Computed values

Calculations on Ga3Sr3Si2GeH3 [R3] with PET-OMAD-S (machine-learned potential) yield an isotropic aggregate VS of 2.822 km s⁻¹ and a θD from the mean sound velocity of 353.0 K.
Calculations on Cd2STe [P-4m2] (-0.75% biaxial strain in the (001) plane) with DFT-PBEsol yield an isotropic aggregate VS of 1.639 km s⁻¹ and a θD from the mean sound velocity of 178.7 K.
With DFT-PBEsol, we obtain for CaSrO2 [P4/mmm] an isotropic aggregate VS of 3.962 km s⁻¹ and a θD from the mean sound velocity of 525.3 K.
With DFT-PBEsol, we obtain for TiSi3C4 [P-4m2] ((001) in-plane biaxial strain of +2%) an isotropic aggregate VS of 5.508 km s⁻¹ and a θD from the mean sound velocity of 815.4 K.
With DFT-PBEsol, we obtain for zincblende SnSi an isotropic aggregate VS of 2.910 km s⁻¹ and a θD from the mean sound velocity of 320.4 K.
With DFT-PBEsol, we obtain for In2AlP2As [I-4m2] an isotropic aggregate VS of 2.738 km s⁻¹ and a θD from the mean sound velocity of 313.4 K.
Calculations on Rh3Ag [Pm-3m] with DFT-PBEsol yield an isotropic aggregate VS of 2.822 km s⁻¹ and a θD from the mean sound velocity of 388.2 K.
With DFT (LDA), we obtain for ScYP2O8 [I-4m2] an isotropic aggregate VS of 4.328 km s⁻¹ and a θD from the mean sound velocity of 650.8 K.
With PET-OMAD-S (machine-learned potential), we obtain for Mo6SiGe [Pm-3] an isotropic aggregate VS of 3.655 km s⁻¹ and a θD from the mean sound velocity of 496.1 K.
With DFT-PBEsol, we obtain for Zn2TeSe [P-4m2] an isotropic aggregate VS of 2.125 km s⁻¹ and a θD from the mean sound velocity of 241.4 K.
Calculations on In2AgCuTe4 [I-4] with DFT-PBEsol yield an isotropic aggregate VS of 1.688 km s⁻¹ and a θD from the mean sound velocity of 179.1 K.
With DFT-PBE, we obtain for Pb3BaSe4 [Pm-3m] an isotropic aggregate VS of 1.814 km s⁻¹ and a θD from the mean sound velocity of 189.6 K.
With DFT-PBEsol, we obtain for ZnBeSeTe [P3m1] ((0001) in-plane biaxial strain of -0.5%) an isotropic aggregate VS of 2.536 km s⁻¹ and a θD from the mean sound velocity of 300.2 K.
With DFT-PBEsol, we obtain for Ge2SiC [P-4m2] (under uniaxial strain of -2% in the [001] direction) an isotropic aggregate VS of 3.966 km s⁻¹ and a θD from the mean sound velocity of 517.9 K.
With DFT-PBEsol, we obtain for Li2CaGeO4 [I-42m] (+3% biaxial strain in the (001) plane) an isotropic aggregate VS of 3.694 km s⁻¹ and a θD from the mean sound velocity of 549.0 K.
Calculations on Ga2AlP2As [I-4m2] with DFT-PBEsol yield an isotropic aggregate VS of 3.441 km s⁻¹ and a θD from the mean sound velocity of 412.1 K.
Calculations on Al6NbTa [Cmmm] with DFT-PBE yield an isotropic aggregate VS of 4.300 km s⁻¹ and a θD from the mean sound velocity of 560.3 K.
With DFT-PBEsol, we obtain for SrBa3S4 [Pm-3m] an isotropic aggregate VS of 2.549 km s⁻¹ and a θD from the mean sound velocity of 269.2 K.
With DFT (LDA), we obtain for Cs3NaI4 [Pm-3m] an isotropic aggregate VS of 1.169 km s⁻¹ and a θD from the mean sound velocity of 107.0 K.
With PET-OMAD-S (machine-learned potential), we obtain for GaInCu2Te4 [I-4] an isotropic aggregate VS of 1.837 km s⁻¹ and a θD from the mean sound velocity of 201.0 K.
With DFT-PBEsol, we obtain for Si2CSn [Fmm2] (under uniaxial strain of -1% in the [001] direction) an isotropic aggregate VS of 3.516 km s⁻¹ and a θD from the mean sound velocity of 441.5 K.
Calculations on Sc4AsP3 [Pm-3m] with PET-OMAD-S (machine-learned potential) yield an isotropic aggregate VS of 3.804 km s⁻¹ and a θD from the mean sound velocity of 474.0 K.
With PET-OMAD-S (machine-learned potential), we obtain for Co4HfZrSi4 [Cmmm] an isotropic aggregate VS of 3.653 km s⁻¹ and a θD from the mean sound velocity of 513.4 K.
With DFT-PBEsol, we obtain for Zn2SSe [P3m1] ((0001) in-plane biaxial strain of +0.8%) an isotropic aggregate VS of 2.520 km s⁻¹ and a θD from the mean sound velocity of 304.3 K.